crystal	symmetry	theory	average volume per atom [Å^3/atom]
CaAl2Ge2O8	#147	PBEsol	14